Simulation summary

## Nb$_{4}$N$_{3}$ (space group I4/mmm, tetragonal), Mo diffusion by exchange with a vacancy, Nb-site substitutional–vacancy pair, vacancy also on the Nb site
r2SCAN results
Bader atomic charge of molybdenum in the transition-state configuration: 1.02 e
magnetic moment of Mo at the transition state: 0 μB
transition-state relaxation volume: -4.8 Å³
d$_{min}$(Mo-N) at the TS: 2.13 Å

## GaAs(110) (clean surface), Mo atom (bonded to 6 F, and to As of the surface) of intact adsorbed MoF6, adsorbed at an areal density of 0.74/nm²
r2SCAN on r2SCAN+rVV10 geometries results
remark: less sure, as electrons probably drifted into a level that the hole pulls down
Bader charge on Mo in the core-hole state, including the charge of the hole: 2.49 e
change in adsorbate Bader electron population from the ground state to the core-hole state (overestimates electron transfer): 1.01

## 2H-MoS$_{2}$, complex formed by a substitutional C impurity at the S site and a substitutional Cl impurity at the S site, polytype 2H, measured unit-cell dimensions, charge q = -1
r2SCAN results
average Bader charge of 3 Mo atoms 1.8 Å from the defect center: 1.33 e
S Bader charge (one atom, 3.3 Å from the defect center): -0.66 e
average Bader charge of 5 S atoms 3.4 Å from the defect center: -0.66 e
average Bader charge of 6 S atoms 3.7 Å from the defect center: -0.64 e

## bare r-TiO$_{2}$(110) (rutile phase), Mo atom (in F4Mo; bonded to 4 F, and to 2 O of the surface) of reacted MoF6 (split into F4MoO (with O from the slab, on O and Ti) and 2 × F (on Ti)), adsorbed at an areal density of 0.87/nm²
r2SCAN on r2SCAN+rVV10 geometries results
remark: other products may be lower; less sure, as electrons probably drifted into a level that the hole pulls down
Bader charge on Mo in the core-hole state, including the charge of the hole: 2.70 e
change in adsorbate Bader electron population from the ground state to the core-hole state (overestimates electron transfer): 0.79